r2SCAN+rVV10 run on polar orthorhombic ZrO2 (space group 29) with cation-site Ga at 6.25% and compensating O vacancies on 1.56% of the O sublattice, Zr30Ga2O63 SQS supercell, one configuration, matched to the polar phase's (111) plane at +1% biaxial strain, own lowest-energy orientation (remark: not checked against measurements) finished: total energy relative to the ferroelectric orthorhombic (Pca2_1) film = 0.0 meV per formula unit
HSE06 on r2SCAN+rVV10 geometries run on antipolar orthorhombic (Pbca) Hf0.5Zr0.5O2 doped with 6.25 cat.% Mg, charge-compensated by oxygen vacancies on 3.12% of the O sites, Hf15Zr15Mg2O62 SQS supercell, one configuration, matched to the polar phase's (001) plane at -2% biaxial strain, own lowest-energy orientation (remark: not checked against measurements) finished: total energy relative to the ferroelectric orthorhombic (Pca2_1) film = -41.8 meV per formula unit
LDA run on polar orthorhombic ZrO2 (space group 29) with a cation-site Ce fraction of 6.25%, Zr30Ce2O64 SQS supercell, one configuration, matched to the polar phase's (111) plane at +1% biaxial strain, own lowest-energy orientation (remark: not checked against measurements) finished: total energy relative to the ferroelectric orthorhombic (Pca2_1) film = 0.0 meV per formula unit
r²SCAN run on monoclinic (P21/c) Hf0.5Zr0.5O2 with Y on 12.5% of the cation sites and compensating vacancies on 3.12% of the O sites, clamped to the polar phase's (111) plane at +2% biaxial strain, in its own lowest orientation, one quasi-random Hf14Zr14Y4O62 cell (remark: not checked against measurements; the polar phase is strongly distorted) finished: total energy relative to the ferroelectric orthorhombic (Pca2_1) film = 8.7 meV per formula unit
r2SCAN+rVV10 run on P42/nmc-phase ZrO2 (tetragonal), coherent with the (101) plane of the polar phase at +2% biaxial strain, in its own most stable orientation (remark: this method missed its lab check) finished: total energy relative to the ferroelectric orthorhombic (Pca2_1) film = 16.8 meV per formula unit
r²SCAN run on Ti-substituted ZrO2 (monoclinic, P21/c) with a Ti cation fraction of 12.5%, Zr28Ti4O64 SQS supercell, one configuration, matched to the polar phase's (111) plane at 0% biaxial strain, own lowest-energy orientation (remark: not checked against measurements; the monoclinic phase is strongly distorted) finished: total energy relative to the ferroelectric orthorhombic (Pca2_1) film = 4.1 meV per formula unit
HSE06 on r2SCAN+rVV10 geometries run on polar orthorhombic Hf0.5Zr0.5O2 (space group 29) with cation-site Sc at 12.5% and compensating O vacancies on 3.12% of the O sublattice, Hf14Zr14Sc4O62 SQS supercell, one configuration, matched to the polar phase's (001) plane at +2% biaxial strain, own lowest-energy orientation (remark: not checked against measurements) finished: total energy relative to the ferroelectric orthorhombic (Pca2_1) film = -12.9 meV per formula unit
r2SCAN+rVV10 run on t-HfO2:Y (P42/nmc) with 12.5% Y on the cation sublattice and 3.12% charge-compensating V_O on the O sublattice, Hf28Y4O62 SQS supercell, one configuration, matched to the polar phase's (001) plane at +2% biaxial strain, own lowest-energy orientation (remark: this method missed its lab check; the tetragonal cell is distorted, and is tetragonal only on average) finished: total energy relative to the ferroelectric orthorhombic (Pca2_1) film = 2.3 meV per formula unit
r2SCAN+rVV10 run on o-ZrO2 (Pca2₁, polar) with 3.12% of O sites vacant and uncompensated, clamping: polar-phase (001) plane at -2% biaxial strain, orientation: lowest in energy for this phase, cell: Zr32O62 (remark: not checked against measurements) finished: total energy relative to the ferroelectric orthorhombic (Pca2_1) film = -19.8 meV per formula unit
GGA-PBEsol run on t-ZrO2:La (P42/nmc) with 6.25% La on the cation sublattice and 1.56% charge-compensating V_O on the O sublattice, Zr30La2O63 SQS supercell, one configuration, matched to the polar phase's (111) plane at -1% biaxial strain, own lowest-energy orientation (remark: the same calculation in r2SCAN+rVV10 missed its lab check) finished: total energy relative to the ferroelectric orthorhombic (Pca2_1) film = -7.6 meV per formula unit
r²SCAN run on polar orthorhombic Hf0.5Zr0.5O2 (space group 29) with cation-site Ba at 3.12% and compensating O vacancies on 1.56% of the O sublattice, Zr16Hf15BaO63 SQS supercell, one configuration, matched to the polar phase's (001) plane at +1% biaxial strain, own lowest-energy orientation (remark: not checked against measurements) finished: total energy relative to the ferroelectric orthorhombic (Pca2_1) film = -5.4 meV per formula unit
GGA-PBEsol run on t-HfO2:Gd (P42/nmc) with 6.25% Gd on the cation sublattice and 1.56% charge-compensating V_O on the O sublattice, Hf30Gd2O63 SQS supercell, one configuration, matched to the polar phase's (001) plane at +3% biaxial strain, own lowest-energy orientation (remark: the same calculation in r2SCAN+rVV10 missed its lab check; the tetragonal cell is distorted, and is tetragonal only on average) finished: total energy relative to the ferroelectric orthorhombic (Pca2_1) film = -11.2 meV per formula unit
r2SCAN+rVV10 run on antipolar orthorhombic Pbca Hf0.5Zr0.5O2, Hf16Zr16O64 SQS supercell, one configuration, matched to the polar phase's (101) plane at -3% biaxial strain, own lowest-energy orientation (remark: not checked against measurements) finished: total energy relative to the ferroelectric orthorhombic (Pca2_1) film = -32.1 meV per formula unit
r2SCAN+rVV10 run on HfO2 in the polar orthorhombic (Pca2₁) phase with anion-site N (3.12%) and compensating vacancies on 1.56% of the O sites, clamping: polar-phase (001) plane at 0% biaxial strain, orientation: lowest in energy for this phase, cell: Hf32O61N2 (remark: not checked against measurements) finished: total energy relative to the ferroelectric orthorhombic (Pca2_1) film = 0.0 meV per formula unit
LDA run on t-Hf0.5Zr0.5O2:Ca (P42/nmc) with 6.25% Ca on the cation sublattice and 3.12% charge-compensating V_O on the O sublattice, Hf15Zr15Ca2O62 SQS supercell, one configuration, matched to the polar phase's (111) plane at -2% biaxial strain, own lowest-energy orientation (remark: the same calculation in r2SCAN+rVV10 missed its lab check; the tetragonal cell is distorted, and is tetragonal only on average) finished: total energy relative to the ferroelectric orthorhombic (Pca2_1) film = -47.8 meV per formula unit
LDA run on antipolar orthorhombic (Pbca) ZrO2 doped with 12.5 cat.% Sc, charge-compensated by oxygen vacancies on 3.12% of the O sites, Zr28Sc4O62 SQS supercell, one configuration, matched to the polar phase's (111) plane at 0% biaxial strain, own lowest-energy orientation (remark: not checked against measurements; the polar phase is strongly distorted) finished: total energy relative to the ferroelectric orthorhombic (Pca2_1) film = -1.3 meV per formula unit